First-principles data

We ran HSE06 ΔSCF on r2SCAN+rVV10 geometries on a surface O atom (bonded to H and Zn, and to In of the adsorbate; 0.4 Å above the adsorbate-free surface's top heavy atom) beside the adsorbed product of the step O-H* + O-InMe2* → (O)2InMe* + CH4 (earlier: InMe3 binds at O-H and loses Me as CH4) on hydroxylated (0001) slab of wurtzite ZnO (bridging OH: 5.6 nm⁻²) (coverage = 0.92/nm2) (remark: its lab check passed, but had no case like this; the slab has an unscreened polarization field; the slab's own field lowers the top's lines by roughly 0.2 eV against the substrate's; the product may have lower forms) and found that its O 1s core ionization energy (relative to the vacuum level of the surface with no adsorbate, calibrated using one experimental peak) is 534.53 eV and its oxygen 1s core-electron binding energy shift (ΔCEBE) from the same level in the substrate is 1.42 eV.

When a surface O atom (bonded to 2 Hf, and to Al of the adsorbate; 0.2 Å below the adsorbate-free surface's top heavy atom) beside intact adsorbed AlCl3 on fluorinated monoclinic HfO$_{2}$(001) surface with 7.6 bridging F atoms per nm² (coverage = 0.95/nm2) is calculated with HSE06 ΔSCF on r2SCAN+rVV10 geometries (remark: its lab check passed, but had no case like this; one of several forms of this termination; the surface is metastable, as it has a lower form), the O 1s core ionization energy (relative to the vacuum level of the surface with no adsorbate, calibrated using one experimental peak) is 536.86 eV and the oxygen 1s core-electron binding energy shift (ΔCEBE) from the same level in the substrate is 0.38 eV.

When an O atom (bonded to Mo) of intact adsorbed MoO2Cl2 on bare Pd(111) (coverage 0.95 per nm²) is calculated with r2SCAN ΔSCF on r2SCAN+rVV10 geometries (remark: its lab check passed, but had no case like this; at best metastable, as a reacted form is lower), the binding energy of the O 1s photoemission line (zero at the Fermi level, calibrated using one measured line) is 529.32 eV.

We ran PBEsol ΔSCF on r2SCAN+rVV10 geometries on a surface O atom (bonded to 3 La, and to Mo of the adsorbate; 0.3 Å above the adsorbate-free surface's top heavy atom) beside intact adsorbed MoO2Cl2 on unfunctionalized (0001) face of hexagonal La$_{2}$O$_{3}$ (coverage = 0.83/nm2) (remark: its lab check passed, but had no case like this; a little less sure, as it converged slowly) and found that its O 1s core ionization energy (relative to the vacuum level of the surface with no adsorbate, calibrated using one experimental peak) is 535.05 eV.

We ran PBEsol ΔSCF on r2SCAN+rVV10 geometries on an O atom (bonded to 2 Si of the surface) of reacted H2O2 (split into H2O (with no bond to the surface) and O (on Si)) on (111) face of silicon whose topmost atoms each carry a single chlorine atom (coverage = 0.87/nm2) (remark: other products may be lower) and found that its O 1s core ionization energy (relative to the vacuum level of the surface with no adsorbate, calibrated using one experimental peak) is 536.74 eV.

When an O atom (bonded to 1 Ti at 1.87 Å and 2 Hf at 2.07 to 2.27 Å; 2.0 Å from the defect's centre; 2.1 Å into the monoclinic HfO2(010) from the electrode's outer plane) at a Ti vacancy (in the electrode's outer plane) in a stack of monoclinic HfO2(010) between TiN(001) electrodes with 3.7 more O per nm² is calculated with r2SCAN ΔSCF (remark: atoms' shifts narrowly missed their lab check; one small model of the interface; includes a wider rearrangement of the stack; atoms move off their sites; the oxide's binding energies are probably too high), the O 1s CEBE (zero at E$_{F}$, scale calibrated to one measured line) is 530.89 eV.

When a surface O atom (bonded to H and 2 Zr, and to Hf of the adsorbate; level with the adsorbate-free surface's top heavy atom) beside the adsorbed product of the step O-H* + Hf(NMe2)4 → O-Hf(NMe2)3* + HNMe2 on surface-hydroxylated m-ZrO$_{2}$(001) (7.5 OH_br/nm²) (coverage = 0.93/nm2) is calculated with HSE06 ΔSCF on r2SCAN+rVV10 geometries (remark: its lab check passed, but had no case like this; the product may have lower forms), the O 1s core ionization energy (relative to the vacuum level of the surface with no adsorbate, calibrated using one experimental peak) is 536.97 eV and the oxygen 1s core-electron binding energy shift (ΔCEBE) from the same level in the substrate is 1.92 eV.

We ran r2SCAN ΔSCF on r2SCAN+rVV10 geometries on an O atom (in ClMoO2; bonded to Mo) of reacted MoO2Cl2 (split into ClMoO2 (on O and Y) and Cl (on Y)) on fluorinated bixbyite Y$_{2}$O$_{3}$(111) with a bridging fluorine density of 3.1 × 10¹⁴ cm⁻² (coverage = 0.52/nm2) (remark: its lab check passed, but had no case like this; other products may be lower; less sure, as electrons probably drifted into a level that the hole pulls down) and found that its O 1s core ionization energy (relative to the vacuum level of the surface with no adsorbate, calibrated using one experimental peak) is 536.28 eV, its oxygen 1s core-electron binding energy shift (ΔCEBE) from the same level in the substrate is 2.31 eV and its screening component of the substrate-referenced oxygen 1s binding-energy shift is -0.09 eV.

When a surface O atom (bonded to H and 3 Mg, and to Mg of the adsorbate; 0.1 Å above the adsorbate-free surface's top heavy atom; one of 2 alike) beside the adsorbed product of the step O-Mg(C5H5)* + O3 → O-Mg(C5H5O3)* (earlier: MgCp2 binds at O-H and loses Cp as CpH) on hydroxylated MgO(111), with 13.1 bridging OH per nm² (coverage 1.09 per nm²) is calculated with HSE06 ΔSCF on r2SCAN+rVV10 geometries (remark: its lab check passed, but had no case like this; the product may have lower forms), the O 1s core ionization energy (relative to the vacuum level of the surface with no adsorbate, calibrated using one experimental peak) is 534.34 eV and the oxygen 1s core-electron binding energy shift (ΔCEBE) from the same level in the substrate is 2.25 eV.

When an O atom (bonded to 4 Zr at 2.07 to 2.43 Å; 3.7 Å into the amorphous ZrO2 from the electrode's outer plane) in a stack of Pt(111)/amorphous ZrO$_{2}$/Pt(111) stack is calculated with r2SCAN ΔSCF (remark: atoms' shifts narrowly missed their lab check; one small model of the interface; the oxide's binding energies are probably too high), the O 1s CEBE (zero at E$_{F}$, scale calibrated to one measured line) is 530.05 eV.

We ran PBEsol ΔSCF on r2SCAN+rVV10 geometries on a surface O atom (bonded to 2 Si, and to Al of the adsorbate; 0.1 Å above the adsorbate-free surface's top heavy atom) beside intact adsorbed AlCl3 on low (α) cristobalite SiO$_{2}$(101) with 4.9 Si-H per nm² (coverage = 0.61/nm2) (remark: its lab check passed, but had no case like this) and found that its O 1s core ionization energy (relative to the vacuum level of the surface with no adsorbate, calibrated using one experimental peak) is 538.93 eV and its oxygen 1s core-electron binding energy shift (ΔCEBE) from the same level in the substrate is 1.22 eV.

When an O atom (bonded to W, and to Si of the surface) of intact adsorbed WOCl4 on clean CoSi$_{2}$(111) surface with Si–Co–Si trilayer termination (coverage = 0.91/nm2) is calculated with RPBE ΔSCF on r2SCAN+rVV10 geometries (remark: its lab check passed, but had no case like this; partly dissociated, with a bond stretched by over 18%; at best metastable, as a reacted form is lower), the binding energy of the O 1s photoemission line (zero at the Fermi level, calibrated using one measured line) is 530.85 eV.